Calculated properties

InP, diffusion of the S_P-V_P complex, path: the lowest for long-range travel, charge +2 by HSE06 hybrid DFT (remark: the pair may not be bound; the same calculation in r2SCAN missed its lab check) → lowest principal value of the saddle's elastic dipole less the ground state's orientation average (positive if it expands the crystal) -2.4 eV, middle principal value of the saddle's elastic dipole less the ground state's orientation average (positive if it expands the crystal) -1.0 eV, highest principal value of the saddle's elastic dipole less the ground state's orientation average (positive if it expands the crystal) 12.9 eV
CaF2 (space group Fm-3m), interstitial La, in the lowest form on its migration path by HSE06 hybrid DFT (remark: not checked against measurements) → relaxation volume (charge +3, Fermi level at the valence band top) 41.9 Å³, relaxation volume (charge +3, Fermi level at the conduction band bottom) 78.4 Å³
reaction Ir(hfac)(CO)2* → Ir(CO)2* + hfac* on Ir(111) precovered with 6.2 CH3 per nm², 1.61 nm² cell, hfac: hexafluoroacetylacetonate by RPBE//rev-vdW-DF2 (remark: the barrier may be too high, as the path starts above the reactants' lowest state; the clean surface's value is doubtful) → energy of the transition state less that on the clean surface, both relative to the gas 3.55 eV
gaseous NiH(iPr-amd), name: (N,N'-diisopropylacetamidinato)hydridonickel by ωB97X-D3(BJ) → zero-point energy 6.835 eV
amorphous Al3O3N network, reaction Al-N + H2 → Al-H + H-N of one molecule with one Al-N bond, Al–N 1.97 Å, one bond taken as typical, target Al linked to 3 O and 2 N, outgoing N linked to 4 Al at 88°/98°/124° to the bond by r2SCAN on r2SCAN+rVV10 geometries (remark: barely checked against measurements; a learned potential made the glass; other bonds change too; probably about 0.2 eV too low, to judge by coupled cluster on molecules; the search is unsure in glasses with a metal) → transition-state energy (relative to the free gas and the empty glass) 2.78 eV, activation barrier (from the molecule's lowest state beside the bond) 1.70 eV
reaction Ni(iPr-amd)2* → Ni(iPr-amd)* + iPr-amd* on Al/Ni-terminated NiAl(110) precovered with 8.5 H per nm², 1.64 nm² cell, iPr-amd: N,N'-diisopropylacetamidinate by rev-vdW-DF2 (remark: this method missed its lab check on clean surfaces' barriers; the barrier may be far too high, as the path may not begin at the reactant's lowest pose; the surface itself rearranges; the clean surface was searched harder than the layer; DFT didn't follow the whole path; it binds differently on the clean surface) → energy of the transition state less that on the clean surface, both relative to the gas 0.87 eV
amorphous form of Ga2O3, Ga atom (bonded to 5 O; 3.42 Å from the defect) at interstitial H (charge -1; as a hydroxyl; nearest metals Ga at 2.4 Å, Ga at 2.4 Å, Ga at 2.9 Å, Ga at 3.3 Å and Ga at 3.4 Å) by LAK on r2SCAN geometries (remark: such values missed their lab check; a learned potential made the glass; metals trap two of the electrons; includes a lasting rearrangement of the glass; the sign means little, as η is near 1) → quadrupole coupling C_Q of ⁷¹Ga 17.6 MHz
bare Co(0001), band of the Co-O stretch of O bonded to three Co and Mo (mixed with the Mo-O stretch of O bonded to three Co and Mo; one mode per cell) at the reacting site after the step MoOCl4 → MoOCl3* + Cl*, 0.8 nm² cell by r2SCAN+rVV10 (remark: not checked against measurements; the product may have lower forms) → infrared intensity (per cell, field normal to the surface) 0.8 km/mol
bare Mo(110), band of the rock of CH3 bonded to N (2 modes per cell) at the reacting site after the step NMe2* → NMe* + CH3* (earlier: NMe2 is adsorbed alone), 1.1 nm² cell by rev-vdW-DF2 (remark: not checked against measurements; the product may have lower forms) → infrared intensity (per cell, field normal to the surface) 0.0 km/mol
WC-type TaN, diffusion of the As_N-V_N complex, path: the lowest for long-range travel within one plane by r2SCAN meta-GGA (remark: a rival form or path lies close; a doubtful electronic state; not checked against measurements) → migration volume (positive if pressure raises the barrier) 2.0 Å³, slope of the migration barrier with tensile biaxial strain in the (001) plane -100 meV/%, slope of the migration barrier with tensile strain under uniaxial stress along [100] (minimum over orientations) -70 meV/%, slope of the migration barrier with tensile strain under uniaxial stress along [100] (maximum over orientations) 34 meV/%
hydroxylated monoclinic ZrO2(-111), with 4.5 bridging OH per nm², reaction O-Zr(OtBu)3* + H2O → O-Zr(OH)(OtBu)2* + tBuOH (co-reactant's ligand exchange; following O-H* + Zr(OtBu)4 → O-Zr(OtBu)3* + tBuOH; the grafted Zr is bonded to two O of the surface), 1.33 nm² cell by r2SCAN+rVV10 → calculated gap of the thin slab with its surface states (before the step) 4.37 eV, calculated gap of the thin slab with its surface states (at the transition state) 4.32 eV, calculated gap of the thin slab with its surface states (after the step, with any gaseous product gone) 4.40 eV
amorphous SiO2 surface with OSiMe3 and OH densities of 2.1 and 2.1 nm⁻², respectively, surface C atom (bonded to 3 H, and to C of the adsorbate; 0.1 Å above the adsorbate-free surface's top heavy atom) beside reacted CF3COOH (turned into C3H4F3O2 (with CH3 from the slab, on Si)), areal coverage of 0.69 per square nanometer by HSE06 ΔSCF on r2SCAN+rVV10 geometries (remark: its lab check passed, but had no case like this; one small patch, and a learned potential made the glass; the surface is metastable, as it has a lower form; other products may be lower) → core-level C 1s binding energy (from the vacuum level of the adsorbate-free surface, calibrated to one measured line) 289.95 eV
ordered Hf0.5Zr0.5O2 (space group No. 7), Hf-site Sr next to Hf-site Ta, ordered alloy, ground-state structure in each charge state by DD-r2SCAN (remark: not checked against measurements) → relaxation volume (charge -2, Fermi level at the valence band top) 13.6 Å³, relaxation volume (charge -2, Fermi level at the conduction band bottom) 9.3 Å³
aqueous oxidation of the Si-Si bond of SiF3-SiH2BH3⁻ (a cluster model of boron-doped silicon) by H2O2, 3 more waters included explicitly, 1 mol dm⁻³ etchant, oxidation proceeds stepwise by LC-ωPBE-D3(BJ)/SMD//B3LYP-D4 (remark: this method missed its lab check) → Gibbs energy of the reactant complex relative to the separated reactants (25 °C) 35.7 kJ/mol, Gibbs energy of the intermediate relative to the separated reactants (adduct, 25 °C) 60.3 kJ/mol, Gibbs energy of the second transition state relative to the separated reactants (Si-O forms, Si-Si breaks, O-O breaks and H transfer, 25 °C) 107.5 kJ/mol, Gibbs energy of the product complex relative to the separated reactants (25 °C) -487.3 kJ/mol
wurtzite Zn0.67Mg0.33O(0001) film sandwiched between Al-terminated RuAl(001) electrodes under short-circuit conditions, film thickness: 8 cation planes, alloy order: zigzag minority-cation chains, electrodes: CsCl-type RuAl strained to the film, interfaces: abrupt, single domain by PBEsol on r2SCAN+rVV10 geometries (remark: not checked against measurements; the electrode is strained by up to 5.9%; sensitive to the k-mesh; carriers spilled into the film in r2SCAN+rVV10, so barriers and fields reflect a pinned band edge, not the interface) → out-of-plane electric field in the film (negative if it opposes the polarization) -1.7 MV/cm
TaC (space group No. 225), free-standing (100) slab, 0.67 nm thick,, 3-monolayer film, J ∥ [001], 300 K by PBEsol + non-self-consistent spin-orbit coupling on rescaled r2SCAN geometries (remark: not checked against measurements) → ballistic conductance per width 7.59 G₀/nm, ballistic conductance per cross-sectional area 0.882 ×10¹⁵ S/m², ratio to the bulk's ballistic conductance per area 0.931, ratio to the bulk's conductivity (at the same constant relaxation time) 0.712
V2AlC (space group P63/mmc), Cr migration by the vacancy mechanism, on Al's site, paired with a vacancy of Al by optB86b-vdW on r2SCAN geometries → magnetic moment of Cr (in the lowest state) 1.67 μB
wurtzite AlN(0001) film sandwiched between two Pt(111) electrodes under short-circuit boundary conditions, 8 cation planes thick, fcc Pt strained to fit the film, abrupt single-domain model, with 1/3 N removed and 1/3 O added for each outermost cation at its top interface, at the bottom electrode by PBEsol with a finer k-mesh on r2SCAN+rVV10 geometries (remark: the same calculation in r2SCAN+rVV10 missed its lab check; an electrode reconstructed; includes any change in the interface's bonding) → change in the electron barrier on polarization switching (pointing away from the electrode minus toward it) -0.05 eV
amorphous Ga-Zn oxide (Ga:Zn = 2:1), O atom (bonded to 2 Ga and 1 Zn at 1.85 to 1.94 Å), defect-free, quenched sample 4 by r2SCAN meta-GGA (remark: such values missed their lab check; a learned potential made the glass) → quadrupole coupling C_Q of ¹⁷O 5.67 MHz, field-gradient asymmetry η 0.55
formation of Rh(PF3)4 and H2O from RhH(PF3)4 and OH via gas-phase abstraction by PW6B95-D3(BJ) on a saddle from the learned potential OrbMol-v2 (remark: not checked against measurements; DFT didn't confirm this saddle) → transition-state electronic energy relative to the separated reactants (doublet path) -4.1 kJ/mol
rutile GeO2 (space group P42/mnm), Sb on Ge's site next to a vacancy of Ge, in its lowest form at each charge by HSEsol (remark: the supercell may bias an open shell's anisotropy; not checked against measurements) → slope of the formation energy with tensile biaxial strain in the (001) plane (charge -2, Fermi level at the valence band top) -341 meV/%, slope of the formation energy with tensile strain under uniaxial stress along [100] (charge -2, Fermi level at the valence band top, minimum over orientations) -102 meV/%, slope of the formation energy with tensile strain under uniaxial stress along [100] (charge -2, Fermi level at the valence band top, maximum over orientations) -76 meV/%
Ru(0001) slab with an ordered (2×2) overlayer of O adatoms in threefold hcp positions (¼ monolayer), surface Ru atom (bonded to O and 9 Ru, and to Ni of the adsorbate; 1.1 Å below the adsorbate-free surface's top heavy atom; one of 3 alike) beside intact adsorbed NiCp2, areal coverage of 0.99 per square nanometer by RPBE ΔSCF on r2SCAN+rVV10 geometries (remark: its lab check passed, but had no case like this; partly dissociated, with a bond stretched by over 18%) → core-level Ru 3d5/2 binding energy (from the Fermi level, calibrated to one measured line) 280.08 eV, core-level Ru 3d5/2 binding-energy shift (relative to the substrate's own line) 0.09 eV
bixbyite Y2O3, Y-site Ca next to O-site F, charge -1, spin 1/2, on the Y site with 6 O at a mean 2.28 Å, about C1 symmetry, nucleus: O with 4 Y at 2.21 to 2.30 Å, 4.55 Å from the atom with the most spin by HSE06 hybrid DFT → isotropic ¹⁷O hyperfine coupling a -15.8 MHz, axial ¹⁷O hyperfine coupling b (A∥ = a + 2b) -3.53 MHz, net spin on the atom (in its Voronoi cell) 0.068 electrons, net s spin on the atom (in its PAW sphere) 0.002 electrons, net p spin on the atom (in its PAW sphere) 0.014 electrons
C on Si's site near the interface of Al2O3 on 4H-SiC(0001), 4.2 Å into the 4H-SiC from interface 1, the Si face, (0001), of 4H-SiC against Al2O3, at a site bonded to 4 C, Fermi level at the VBM of 4H-SiC, against graphite and Si by HISS (remark: one site in one model; not checked against measurements) → formation energy (charge 0) 4.18 eV